Pca2₁ ZrO2 with Mg on 3.12% and W on 3.12% of the cation sites (no applied stress, random alloy modelled by one Zr30MgWO64 SQS, single-domain, axis convention: 1 the longest axis, 3 parallel to P on the fluorite-referenced branch) was studied in GGA-PBEsol (remark: not checked against measurements), where its piezoelectric stress coefficient e33 equals -1.63 C/m², its piezoelectric stress coefficient e31 equals -1.95 C/m², its piezoelectric stress coefficient e32 equals -1.85 C/m², its piezoelectric stress coefficient e15 equals -0.31 C/m² and its piezoelectric stress coefficient e24 equals 0.76 C/m².
Within DFT-LDA, a rutile TiO2 supercell (8 formula units) containing 1 interstitial H plus 1 Bi substituting for Ti (stress-free P1 cell, most stable atomic arrangement found, axes from the ideal rutile unit cell (a ≤ b)) (remark: not checked against measurements) is found to have a unit cell parameter a of 4.601 Å, a unit-cell dimension b of 4.779 Å, a lattice constant c of 3.006 Å, a Vf.u. of 32.99 Å³ and a largest absolute difference between a cell angle and 90° of 3.4 °.